DFT results

Rh(acac)(cod) adsorbed on Rh(111) precovered with 11.4 Al per nm², 1.57 nm² cell, acac: acetylacetonate, cod: 1,5-cyclooctadiene; rev-vdW-DF2 (remark: a bond is so stretched that an adsorbate may be little more than its pieces; the layer has a lower arrangement that the search missed; the search may have missed a lower arrangement of the layer); closest Rh(ads)–Al(surf) contact: 2.43 Å; closest O(ads)–Al(surf) contact: 1.77 Å; closest C(ads)–Al(surf) contact: 2.09 Å; longest C-C bond length in the adsorbate: 1.54 Å; max. C-O bond length (adsorbate): 1.50 Å; max. Rh-C bond length (adsorbate): 2.36 Å